First-principles data

[rev-vdW-DF2//r2SCAN+rVV10] SiO2(101) surface (α-cristobalite) bearing 4.9 OH/nm² as single silanols, reaction O-Hf(C5H5)(NMe2)2* + O3 → O-Hf(C5H5)(NMe2)(NMeCH2-OOOH)* (oxidant's insertion; following O-H* + HfCp(NMe2)3 → O-Hf(C5H5)(NMe2)2* + HNMe2; the grafted Hf is bonded to one O of the surface), 1.63 nm² cell (remark: not checked against measurements; a barrierless path may exist; a higher saddle may lie on the way; a lower path may exist; one determinant describes ozone poorly): transition-state energy relative to the separated reactants = -0.72 eV, ΔE‡_rev = 1.68 eV